{"formula": "tetragonal ordered In0.5Al0.5Sb", "sg": "I-42d", "case": "neutral In monovacancy, supercell of 32 atoms", "xc": "DFT-PBEsol", "average outward relaxation of the first-neighbor shell around the defect [Å]": -0.346, "displacement d_max of the most displaced host atom [Å]": 0.360}
{"formula": "hexagonal Li3As", "sg": "P6/mmm", "case": "neutral Li monovacancy (6-fold site), supercell of 32 atoms", "xc": "DFT-PBE", "average outward relaxation of the first-neighbor shell around the defect [Å]": -0.094, "displacement d_max of the most displaced host atom [Å]": 0.288}